Calculated properties

Calculations on LiSnP (P6₃mc) with r²SCAN+rVV10 yield a ΔH_f of -0.37 eV per atom.